Within r2SCAN+rVV10 with HSE06 band edges, cubic MgS(100) on top of rhombohedral InF3(10-11), fit 2 is found to have a valence band offset of MgS with respect to InF3 of 3.76 eV and a conduction band offset of MgS with respect to InF3 of 1.15 eV.
the As impurity in Cu was studied in DFT-r2SCAN, where its d(SFE)/dc equals -7.13 mJ/m² per at.%, its stacking-fault formation energy per unit area in the pure metal equals 51.1 mJ/m² and its solute relaxation volume equals 5.12 Å^3.
Within r2SCAN+rVV10 with HSE06 band edges, cubic K2O(111) on top of rhombohedral CdCl2(0001) is found to have a valence band offset of K2O with respect to CdCl2 of 4.05 eV and a conduction band offset of K2O with respect to CdCl2 of 2.40 eV.
Within r2SCAN+rVV10, cubic FeCo(110) grown on rhombohedral B(11-20), fit 2 (remark: this method failed a lab check: work of separation) is found to have an interfacial work of separation of 3.19 J/m^2.